ordered Ba0.25Sr0.75TiO3 (space group P4/mmm, no. 123) was studied in at 0 K, the Pockels tensor, where its largest clamped electro-optic coefficient equals 0.00 pm/V, its maximum clamped n³r/ε (ε along the applied field) equals 0.00 pm/V and its constant-strain EO figure of merit n³r in the most favorable direction equals 0.0 pm/V.

Within at 0 K, the Pockels tensor, SnSrGeSe3S (space group P21/m, no. 11) is found to have a largest clamped electro-optic coefficient of 0.00 pm/V, a maximum clamped n³r/ε (ε along the applied field) of 0.00 pm/V and a constant-strain EO figure of merit n³r in the most favorable direction of 0.0 pm/V.

Within at 0 K, r2SCAN, defect chalcopyrite cadmium gallium selenide is found to have a largest clamped electro-optic coefficient of 4.49 pm/V, a constant-strain EO figure of merit n³r in the most favorable direction of 75.4 pm/V and a maximum clamped n³r/ε (ε along the applied field) of 7.69 pm/V.

LaPbOF3 (space group R3m, no. 160) was studied in at 0 K, r2SCAN, where its largest clamped electro-optic coefficient equals 8.92 pm/V, its constant-strain EO figure of merit n³r in the most favorable direction equals 54.2 pm/V and its maximum clamped n³r/ε (ε along the applied field) equals 3.10 pm/V.

PbIrRbH6 (space group F-43m, no. 216) was studied in at 0 K, r2SCAN, where its largest clamped electro-optic coefficient equals 93.41 pm/V, its constant-strain EO figure of merit n³r in the most favorable direction equals 1026.3 pm/V and its maximum clamped n³r/ε (ε along the applied field) equals 18.53 pm/V.

Within at 0 K, r2SCAN, VTiNaO5 (space group Cc, no. 9) is found to have a largest clamped electro-optic coefficient of 35.17 pm/V, a highest clamped EO figure of merit n³r of 363.8 pm/V and a n³r^S/ε in the optimum orientation (ε ∥ applied field) of 14.98 pm/V.

IrBaKH6 (space group F-43m, no. 216) was studied in at 0 K, r2SCAN, where its largest clamped electro-optic coefficient equals 6.43 pm/V, its highest clamped EO figure of merit n³r equals 39.1 pm/V and its n³r^S/ε in the optimum orientation (ε ∥ applied field) equals 5.28 pm/V.

Li3VO4 (space group Pmn21) was studied in at 0 K, r2SCAN, where its largest clamped electro-optic coefficient equals 0.63 pm/V, its highest clamped EO figure of merit n³r equals 3.4 pm/V and its n³r^S/ε in the optimum orientation (ε ∥ applied field) equals 0.53 pm/V.

RbTaO3 (space group R3m) was studied in at 0 K, r2SCAN, where its largest clamped electro-optic coefficient equals 46.80 pm/V, its constant-strain EO figure of merit n³r in the most favorable direction equals 485.3 pm/V and its maximum clamped n³r/ε (ε along the applied field) equals 10.79 pm/V.

Within at 0 K, PBEsol, Ti3LaBaRbO9 (space group Cm, no. 8) is found to have a largest clamped electro-optic coefficient of 54.68 pm/V, a highest clamped EO figure of merit n³r of 820.6 pm/V and a maximum clamped n³r/ε (ε along the applied field) of 7.50 pm/V.

Within at 0 K, r2SCAN, ordered Mg0.25Hg0.5Zn0.25S (space group I-4, no. 82) is found to have a largest clamped electro-optic coefficient of 10.01 pm/V, a n³r^S/ε in the optimum orientation (ε ∥ applied field) of 10.40 pm/V and a highest clamped EO figure of merit n³r of 156.2 pm/V.

K2MgSnSe4 (space group I-42m) was studied in at 0 K, r2SCAN+rVV10, where its largest clamped electro-optic coefficient equals 4.26 pm/V, its highest clamped EO figure of merit n³r equals 46.7 pm/V and its n³r^S/ε in the optimum orientation (ε ∥ applied field) equals 5.96 pm/V.

Within at 0 K, r2SCAN, lanthanum tungsten nitride (space group Pna21, no. 33) is found to have a largest clamped electro-optic coefficient of 15.18 pm/V, a highest clamped EO figure of merit n³r of 597.2 pm/V and a n³r^S/ε in the optimum orientation (ε ∥ applied field) of 6.80 pm/V.

CaSbO2I (space group I4mm, no. 107) was studied in at 0 K, r2SCAN, where its largest clamped electro-optic coefficient equals 13.94 pm/V, its highest clamped EO figure of merit n³r equals 153.6 pm/V and its maximum clamped n³r/ε (ε along the applied field) equals 9.40 pm/V.

barium chloride (space group P-62m, no. 189) was studied in at 0 K, r2SCAN+rVV10, where its largest clamped electro-optic coefficient equals 0.22 pm/V, its highest clamped EO figure of merit n³r equals 1.2 pm/V and its n³r^S/ε in the optimum orientation (ε ∥ applied field) equals 0.14 pm/V.

Within at 0 K, r2SCAN, BIBO (bismuth triborate) is found to have a largest clamped electro-optic coefficient of 5.39 pm/V, a constant-strain EO figure of merit n³r in the most favorable direction of 34.0 pm/V and a maximum clamped n³r/ε (ε along the applied field) of 4.31 pm/V.

aluminum telluride (space group Imm2, no. 44) was studied in at 0 K, r2SCAN, where its largest clamped electro-optic coefficient equals 4.19 pm/V, its highest clamped EO figure of merit n³r equals 74.6 pm/V and its n³r^S/ε in the optimum orientation (ε ∥ applied field) equals 7.87 pm/V.

Within at 0 K, r2SCAN, Pb2Cs2O3 (space group I213, no. 199) is found to have a largest clamped electro-optic coefficient of 0.87 pm/V, a highest clamped EO figure of merit n³r of 7.7 pm/V and a n³r^S/ε in the optimum orientation (ε ∥ applied field) of 0.84 pm/V.

LuNa3Sb2F12 (space group P3, no. 143) was studied in at 0 K, r2SCAN, where its largest clamped electro-optic coefficient equals 6.80 pm/V, its constant-strain EO figure of merit n³r in the most favorable direction equals 28.1 pm/V and its maximum clamped n³r/ε (ε along the applied field) equals 1.79 pm/V.

Within at 0 K, r2SCAN, ordered Rb0.5Na0.5TaO3 (space group R3m, no. 160) is found to have a largest clamped electro-optic coefficient of 85.82 pm/V, a constant-strain EO figure of merit n³r in the most favorable direction of 882.8 pm/V and a maximum clamped n³r/ε (ε along the applied field) of 7.42 pm/V.

Within at 0 K, r2SCAN, RbAu(IO3)4 (space group C2) is found to have a largest clamped electro-optic coefficient of 15.21 pm/V, a highest clamped EO figure of merit n³r of 105.1 pm/V and a n³r^S/ε in the optimum orientation (ε ∥ applied field) of 10.88 pm/V.

SrPbB8O14 (space group Pm) was studied in at 0 K, r2SCAN, where its largest clamped electro-optic coefficient equals 2.68 pm/V, its constant-strain EO figure of merit n³r in the most favorable direction equals 16.5 pm/V and its maximum clamped n³r/ε (ε along the applied field) equals 1.27 pm/V.

Within at 0 K, r2SCAN+rVV10, γ-silver iodide is found to have a largest clamped electro-optic coefficient of 4.87 pm/V, a highest clamped EO figure of merit n³r of 49.9 pm/V and a n³r^S/ε in the optimum orientation (ε ∥ applied field) of 7.85 pm/V.

orthorhombic perovskite yttrium indium oxide was studied in at 0 K, the Pockels tensor, where its largest clamped electro-optic coefficient equals 0.00 pm/V, its maximum clamped n³r/ε (ε along the applied field) equals 0.00 pm/V and its constant-strain EO figure of merit n³r in the most favorable direction equals 0.0 pm/V.

NbNaO2F2 (space group P21/c, no. 14) was studied in at 0 K, the Pockels tensor, where its largest clamped electro-optic coefficient equals 0.00 pm/V, its n³r^S/ε in the optimum orientation (ε ∥ applied field) equals 0.00 pm/V and its highest clamped EO figure of merit n³r equals 0.00 pm/V.

Ta2Rb3AsS11 (space group Cc, no. 9) was studied in at 0 K, r2SCAN+rVV10, where its largest clamped electro-optic coefficient equals 2.44 pm/V, its highest clamped EO figure of merit n³r equals 34.2 pm/V and its n³r^S/ε in the optimum orientation (ε ∥ applied field) equals 3.37 pm/V.

CdNO3Br (space group P21, no. 4) was studied in at 0 K, r2SCAN+rVV10, where its largest clamped electro-optic coefficient equals 5.79 pm/V, its highest clamped EO figure of merit n³r equals 37.7 pm/V and its n³r^S/ε in the optimum orientation (ε ∥ applied field) equals 3.86 pm/V.

Ba3O(OH)4 (space group P-3m1) was studied in at 0 K, the Pockels tensor, where its largest clamped electro-optic coefficient equals 0.00 pm/V, its n³r^S/ε in the optimum orientation (ε ∥ applied field) equals 0.00 pm/V and its highest clamped EO figure of merit n³r equals 0.00 pm/V.

Within at 0 K, r2SCAN, Al5AgS8 (space group F-43m, no. 216) is found to have a largest clamped electro-optic coefficient of 0.23 pm/V, a maximum clamped n³r/ε (ε along the applied field) of 0.30 pm/V and a constant-strain EO figure of merit n³r in the most favorable direction of 3.3 pm/V.

ZnHg2Te2I2 (space group P1, no. 1) was studied in at 0 K, r2SCAN+rVV10, where its largest clamped electro-optic coefficient equals 21.05 pm/V, its highest clamped EO figure of merit n³r equals 368.0 pm/V and its n³r^S/ε in the optimum orientation (ε ∥ applied field) equals 25.38 pm/V.

PbCsClF2 (space group P4mm, no. 99) was studied in at 0 K, PBEsol, where its largest clamped electro-optic coefficient equals 17.49 pm/V, its highest clamped EO figure of merit n³r equals 129.5 pm/V and its maximum clamped n³r/ε (ε along the applied field) equals 5.78 pm/V.

BNH2 (space group R3m, no. 160) was studied in at 0 K, r2SCAN+rVV10, where its largest clamped electro-optic coefficient equals 2.70 pm/V, its highest clamped EO figure of merit n³r equals 16.6 pm/V and its n³r^S/ε in the optimum orientation (ε ∥ applied field) equals 4.57 pm/V.